DFT results

monoclinic HfO2 (space group P21/c), F on O's site next to interstitial F, charge 0, on the O site with 3 Hf at 2.04 to 2.14 Å
functional: DFT-r2SCAN
net Bader charge of one oxygen atom located 2.9 Å from the centre of the defect: -1.28 e
net Bader charge of one oxygen atom located 3.1 Å from the centre of the defect: -1.34 e
net Bader charge of one oxygen atom located 3.2 Å from the centre of the defect: -1.34 e
net Bader charge of one hafnium atom located 3.3 Å from the centre of the defect: 2.67 e
net Bader charge of one oxygen atom located 3.3 Å from the centre of the defect: -1.27 e
net Bader charge of one oxygen atom located 3.5 Å from the centre of the defect: -1.34 e

wet-etch step in which aqueous F⁻ breaks the Ge-Si bond of the SiGe cluster model Ge(SiH3)(OH)2-SiH3, extra explicit waters: 4, etchant: 1 M, mechanism: associative
functional: PBE0-D3(BJ)/SMD//B3LYP-D4
remark: this method missed its lab check; the change with temperature is unreliable; ωB97M-V's barriers for Ge and SiGe are far above those from measured etch rates
log10 of the pseudo-first-order Eyring rate constant per bond in s⁻¹ at 80 °C and 1 mol/L etchant: -7.7

Cu2O (space group Pn-3m), interstitial Al
functional: DD-RSH-CAM
remark: this charge state isn't settled
shortest Al–O separation, defect charge +3: 1.79 Å
shortest Al–O separation, defect charge +2: 1.75 Å
shortest Al–O separation, defect charge +1: 1.74 Å

short-circuited capacitor of tetragonal P4mm PbTiO3(001) with TiN(001) electrodes, 17 cation planes thick, ending in PbO, rock-salt TiN strained to fit the film, abrupt single-domain model
functional: r2SCAN+rVV10
remark: not checked against measurements; the electrode is strained by up to 8.1%; carriers spilled into the film in r2SCAN+rVV10, so barriers and fields reflect a pinned band edge, not the interface
P_z(film center)/P_z(bulk): 100 %

O-deficient site (V_O) with added H close to the a-HfO2/a-In3GaZn2O8 interface, within non-crystalline HfO2, 2.0 Å from interface no. 1
functional: DFT-r2SCAN
remark: one site in one model; one charge is only metastable; the passivant doesn't stay bonded at the defect; its depth differs with its charge; the same calculation in HSE06 missed its lab check
(+3/+1) charge transition level above the VBM of amorphous In3GaZn2O8: 1.84 eV

AlTi (space group No. 123), indices refer to the four-atom unit cell
functional: PBEsol on rescaled r2SCAN geometries
remark: not checked against measurements
area-normalised bulk conductance in the ballistic limit ([100] direction, 300 K): 0.895 ×10¹⁵ S/m²

gas-phase reaction Hf(NEtMe)4 + H2S → Hf(NEtMe)3(SH) + HNEtMe
functional: transition-state theory on PBE0-D3(BJ)
remark: not checked against measurements; the barrier from the reactants' complex may be much higher
log10 of the pseudo-first-order rate constant in s⁻¹ at 100 Pa of co-reactant and 200 °C: 2.4
log10 of the pseudo-first-order rate constant in s⁻¹ at 100 Pa of co-reactant and 300 °C: 2.2
log10 of the pseudo-first-order rate constant in s⁻¹ at 100 Pa of co-reactant and 400 °C: 2.2

rutile TiO2 with 1 Ti replaced by Si in a supercell of 8 formula units, film orientation: (001), biaxial strain: +2%, SG: C2
functional: r2SCAN+rVV10
remark: not checked against measurements
ΔE_strain relative to the unstrained structure: 23.0 meV per formula unit
average in-plane normal stress (positive in tension): 5.0 GPa

wurtzite GaN doped with Ca on 6.25% of cation sites and charge-compensated by vacancies on 2.08% of the N sites, single-domain, fully relaxed Ga45Ca3N47 supercell, one special quasi-random structure
functional: DFT-HSE06
remark: not checked against measurements
stress-form piezoelectric constant (e33): 1.03 C/m²
stress-form piezoelectric constant (e31): -0.41 C/m²
stress-form piezoelectric constant (e15): -0.29 C/m²
clamped-film piezoelectric coefficient e31,f: -0.70 C/m²

Sn2PdCa (space group No. 63), crystal structure from r2SCAN, cell edges a, c, b in order of increasing length
functional: r2SCAN + spin-orbit coupling + Boltzmann transport with a constant relaxation time
remark: the same calculation in r2SCAN missed its lab check on Hall coefficients for a constant mean free path; a component's sign depends on the scattering that is assumed
ordinary Hall effect (OHE) coefficient in a weak a-axis magnetic field at 295 K (negative for electrons): 2.25 ×10⁻¹⁰ m³/C
295 K ordinary Hall coeff. (low field, B along b, − for electrons, + for holes): 3.98 ×10⁻¹⁰ m³/C
ordinary weak-field Hall coefficient at 295 K with the field along the c axis (negative for electron-like carriers): 4.67 ×10⁻¹⁰ m³/C
ordinary R_H at 295 K (low-field limit, directional average, negative if electron-like): 3.63 ×10⁻¹⁰ m³/C

Ru(0001), with a full layer of H in fcc hollows, (cyclopentadienyl)tris(dimethylamido)hafnium adsorbed, 1.01 nm² cell, gas at 10 Pa
functional: transition-state theory on r2SCAN+rVV10
remark: not checked against measurements; a lower, reacted state exists; another reaction may be faster
log₁₀ of the equilibrium fractional surface coverage of the undissociated molecule at 250 °C, reactions excluded: -5.9

the reaction SiHCl3* → SiCl3* + H* on Si-terminated tetragonal MoSi2(112) precovered with 16.9 F per nm², 1.24 nm² cell
functional: optB88-vdW//rev-vdW-DF2
remark: not checked against measurements; the surface itself rearranges; the layer rearranges into a higher form than its reference, and a lower one may exist; may include a further rebuilding of the surface
ΔE of reaction with adsorbates at infinite separation: 1.17 eV